{"formula": "TaSiC₂", "sg": "P3m1, no. 156", "xc": "r2SCAN", "density of electronic states g(E) within roughly 0.2 eV on either side of the Fermi level [states/eV per atom]": 0.249}